Tl₂HgGeTe₄ (No. 121) by r²SCAN -> formation energy from the elements -0.25 eV atom⁻¹
Hg (P63/mmc), Cd substituting for Hg (site 1 of 2), 2.78% Cd by r²SCAN (remark: doubtful: the cells may differ in a second way, such as a distortion that only some of them made, so their differences needn't come from the stated change) -> a 3.349 Å, c-axis length 11.34 Å, ⟨d⟩ from the doped site to its 12 NNs 3.340 Å, atomic volume change ΔΩ/Ω0 -0.686 %
intermetallic RuCu₃Zn₄ (No. 123), neutral vacancy on the Ru sublattice, 32-atom cell by r²SCAN -> average outward displacement of the defect's nearest neighbors -0.039 Å, displacement d_max of the most displaced host atom 0.068 Å
pyrite-type PdN2 (Pa-3), As substituting for Pd, 6.25% As by r2SCAN+D3(BJ) (remark: doubtful: a missing or small moment may come from starting with too little spin, or none) -> calculated E_gap (HOMO-LUMO) 0.000 eV
(100) ordered In₀.₈Ga₀.₂P₀.₆As₀.₄ surface (No. 44), 6.2 Å film by PET-OMAD-S (machine-learned potential) -> surface energy 0.66 J m-2
inverse trirutile WV₂O₆, Al atom occupying a vanadium lattice site, 1 in 8 by GGA-PBEsol -> electronic density of states near the Fermi level (within about 0.4 eV) 0.492 states/eV per atom, spin polarization ratio near the Fermi energy 48.61 %, net spin magnetic moment per cell 13.03 Bohr magnetons, maximum local spin moment 1.344 Bohr magnetons
Hf₂NbS₃Te₃ (No. 156), neutral vacancy on the Hf sublattice (next to 6 S), 36-atom cell, from the pure elements by rVV10 -> formation energy E_f 7.39 eV
GaAl3As3Sb (Pmm2), neutral F interstitial, 32-atom cell, from the pure elements by r²SCAN -> formation energy E_f -3.04 eV